Calculated properties

r2SCAN+rVV10 run on Al3 I1 Te3 (Pnma, no. 62), for T = 600 K finished: lattice thermal conductivity (b) = 2.7 W/(m K)
DFT-r2SCAN run on P1 S1 Sm1 (Pnma, no. 62), for T = 600 K finished: lattice thermal conductivity (a) = 3.2 W/(m K), lattice thermal conductivity (b) = 4.1 W/(m K), lattice thermal conductivity (c) = 1.7 W/(m K)
DFT-r2SCAN run on Na2 O6 Pt2 Zn1 (C2/m, no. 12), for T = 300 K finished: lattice thermal conductivity (a) = 12 W/(m K), lattice thermal conductivity (b) = 10 W/(m K), lattice thermal conductivity (c) = 3.1 W/(m K)
DFT-r2SCAN run on LiInRh4O8 (F-43m), at 300 K finished: lattice thermal conductivity = 30 W/(m K), isotopically pure lattice thermal conductivity = 30 W/(m K), lattice thermal conductivity in 100 nm grains = 13 W/(m K), lattice thermal diffusivity = 11 mm²/s, isochoric heat capacity = 2.66 MJ/(m³ K), heat capacity weighted anharmonic linewidth percent of frequency = 0.79
r2SCAN+rVV10 run on defect chalcopyrite ZnIn2Te4, for T = 600 K finished: lattice thermal conductivity = 1.7 W/(m K), isotopically pure lattice thermal conductivity = 1.7 W/(m K), lattice thermal conductivity in 100 nm grains = 1.2 W/(m K), lattice thermal diffusivity = 1.3 mm²/s, isochoric heat capacity = 1.23 MJ/(m³ K), heat capacity weighted anharmonic linewidth percent of frequency = 2.6
r2SCAN+rVV10 run on Cs1 Pr1 S2 (R-3m, no. 166), for T = 300 K finished: lattice thermal conductivity = 3.4 W/(m K), isotopically pure lattice thermal conductivity = 3.4 W/(m K), lattice thermal conductivity in 100 nm grains = 2.4 W/(m K), lattice thermal diffusivity = 2.7 mm²/s, isochoric heat capacity = 1.25 MJ/(m³ K), heat capacity weighted anharmonic linewidth percent of frequency = 1.7
r2SCAN+rVV10 run on YInBr6 (C2), at 300 K finished: lattice thermal conductivity = 0.79 W/(m K), isotopically pure lattice thermal conductivity = 0.79 W/(m K), lattice thermal conductivity in 100 nm grains = 0.65 W/(m K), lattice thermal diffusivity = 0.64 mm²/s, isochoric heat capacity = 1.23 MJ/(m³ K), heat capacity weighted anharmonic linewidth percent of frequency = 3.3
DFT-r2SCAN run on Na2ZnO2 (P21/c), at 300 K finished: lattice thermal conductivity (a) = 2.7 W/(m K), lattice thermal conductivity (b) = 3.3 W/(m K), lattice thermal conductivity (c) = 2.7 W/(m K)
DFT-r2SCAN run on D022 VAl3 (I4/mmm), at 300 K (remark: metallic, and in good metals electrons carry most of the heat; the lattice part leaves out scattering by electrons, so may be too high) finished: lattice thermal conductivity (a) = 51 W/(m K), lattice thermal conductivity (b) = 51 W/(m K), lattice thermal conductivity (c) = 27 W/(m K)
DFT-r2SCAN run on Cu2ZnGeSe2S2 (Fmm2), at 300 K finished: lattice thermal conductivity (a) = 6.3 W/(m K), lattice thermal conductivity (b) = 7.2 W/(m K), lattice thermal conductivity (c) = 6.0 W/(m K)
DFT-r2SCAN run on Bi3 Cl1 O4 (C2/c, no. 15), for T = 300 K finished: lattice thermal conductivity = 1.0 W/(m K), isotopically pure lattice thermal conductivity = 1.0 W/(m K), lattice thermal conductivity in 100 nm grains = 0.93 W/(m K), lattice thermal diffusivity = 0.55 mm²/s, isochoric heat capacity = 1.87 MJ/(m³ K), heat capacity weighted anharmonic linewidth percent of frequency = 4.3
DFT-r2SCAN run on O10 Si3 Sr1 Y2 (P-1, no. 2), for T = 300 K finished: lattice thermal conductivity (a) = 3.5 W/(m K), lattice thermal conductivity (b) = 2.8 W/(m K), lattice thermal conductivity (c) = 3.0 W/(m K)